Calculated properties

[B3LYP] anti-Ruddlesden–Popper As₂Ca₄O in I4/mmm: computed lowest direct band-gap energy E_dir = 2.712 eV
[TPSS] BeCd₃STe₃ in R3m: computed lowest direct band-gap energy E_dir = 1.199 eV
[HSE] CuPd₂Sc₃ in P3̄m1: formation enthalpy = -0.80 eV/atom
[GGA-PBEsol] Ba₂O₆SnTi in Fm3̄m, -2.25% equibiaxial strain in (001) (remark: without LO-TO splitting): highest phonon wavenumber at q = 0 (without LO–TO splitting) = 799 cm^-1
[r²SCAN] BiHInRb in P3m1: ρ_calc = 5.457 g/cm3, average nearest-neighbor distance = 2.364 Å, length of lattice vector a = 4.749 Å, c-axis lattice parameter = 6.392 Å
[r²SCAN] Ca₂GeS₃ in C2/c: harmonic mean of the directional hole effective masses = 0.791 m0, median of the optical transition energies = 5.156 eV
[r²SCAN] Pb₂S₃SeSn₂ in I4/mmm, cell parameters taken from Ca₂Sn₂SeS₃: computed energy gap = 0.00 eV
[rVV10] Pt₃Se₈Ta in C2/m: DOS within ~0.4 eV of EF = 0.345 states/eV per atom
[r²SCAN] AlB₄N₅ in I4̄m2: cell volume per atom = 6.7 Å³ per atom
[r²SCAN] CuLa₄Zn₃ in Pmm2: DOS within ~0.2 eV of EF = 1.046 states/eV per atom
[SCAN] GeBiSbTe4, sheet, +1.2% biaxial strain in its plane (remark: doubtful): ionization potential (IP) = 5.37 eV
[HSE] Cu2CdGeTe4 in I-4: electron band mass = 0.23 m0
[r²SCAN] tantalum(IV) carbide in P6₃mc, cell parameters taken from TaN (remark: doubtful): mean magnitude of the group velocity on the Fermi surface = 4.145 10⁵ m/s
[SevenNet-0 (machine-learned potential)] CdSe₂Zn in P3m1: cell volume per atom = 26.7 Å³ per atom
[GGA-PBEsol] NiPdSb₂Yb₂ in P4̄m2 (remark: doubtful: the cells may be in different spin or electronic states, so their differences needn't come from the stated change): net spin moment = 0.10 μB/atom
[PBEsol+D3(BJ)] Ag₂Ca in P6/mmm (remark: doubtful: it relaxed to a cell whose proportions differ from the given one's by over 8%): DOS within ~0.2 eV of EF = 0.337 states/eV per atom, mean magnitude of the group velocity on the Fermi surface = 8.609 10⁵ m/s, Hill shear modulus = 25.49 GPa, Young's modulus (Voigt–Reuss–Hill average) = 67.22 GPa, c11 = 131.8 GPa, c12 = 79.91 GPa